{"compound": "Ir3Si2", "space_group": "C2/m", "method": "vdW-DF3-opt2", "calculated band gap [eV]": 0.00}
{"compound": "YAlCO", "space_group": "P6_3mc, #186", "method": "DFT (r2SCAN)", "lowest zone-center optical phonon frequency (negative if imaginary) [cm-1]": 105.7, "direction-averaged optical dielectric constant": 6.726, "direction-averaged n(0)": 2.594, "optical anisotropy Δn (ne − no)": -0.343}
{"compound": "CdAs2", "space_group": "I4122", "method": "AM05", "volume per atom [A^3/atom]": 24.8}
{"compound": "TiNiCuAl intermetallic", "space_group": "F-43m, #216", "system": "-1% isotropic strain within the (001) plane", "method": "MACE-MPA-0 (machine-learned potential)", "remark": "without LO-TO splitting", "highest Γ-point phonon frequency [cm-1]": 290}